[r2SCAN meta-GGA] amorphous In-Ga mixed oxide with a molar In-to-Ga ratio of 1:2, O atom (bonded to 2 In and 1 Ga; 3.04 Å from the defect) at an O vacancy holding two H (charge +2; as one H on metal and a hydroxyl; the missing O was bonded to 2 In and 1 Ga; nearest metals Ga at 1.9 Å, In at 2.7 Å, Ga at 3.0 Å, Ga at 3.2 Å and In at 3.4 Å) (remark: such values missed their lab check; a learned potential made the glass): quadrupole coupling C_Q of ¹⁷O = 5.88 MHz, field-gradient asymmetry η = 0.27
[r2SCAN meta-GGA] amorphous Ga-Zn mixed oxide with a molar Ga-to-Zn ratio of 2:1, Ga atom (bonded to 4 O; 3.80 Å from the defect) at interstitial H (charge +1; as a hydroxyl; nearest metals Zn at 2.3 Å, Ga at 2.4 Å, Zn at 2.8 Å, Ga at 3.0 Å and Ga at 3.1 Å) (remark: such values missed their lab check; a learned potential made the glass): quadrupole coupling C_Q of ⁷¹Ga = -20.7 MHz, field-gradient asymmetry η = 0.49
[HSE06 ΔSCF] Al₀.₂₅Ga₀.₇₅N/Si₃N₄ heterostructure formed on the polar surfaces of Al₀.₂₅Ga₀.₇₅N, Si atom (bonded to 4 N at 1.73 to 1.80 Å; 1.8 Å from the defect's centre; 1.2 Å into the amorphous Si3N4 from the interface at the N face (000-1) of Al0.25Ga0.75N) at an N dangling bond (backed by two Ga and one Al) (charge +1; 0.6 Å into the Al0.25Ga0.75N from the interface at the N face (000-1) of Al0.25Ga0.75N) in a stack (remark: atoms' shifts narrowly missed their lab check; one small model of the interface; the defect has rebonded away from its first site; the frozen core made Si's shifts 12% too large in test molecules): core-level Si 2p binding-energy shift (relative to the mean line inside the amorphous Si3N4 without the defect) = 0.61 eV
[PBEsol on r2SCAN geometries] an extra Au atom in amorphous Ni60Nb40, relaxed from the largest voids, mean over sites (remark: the same calculation in r2SCAN missed its lab check; a learned potential made the glass; single hops understate the barrier to diffusion): barrier of the easiest single hop = 1.18 eV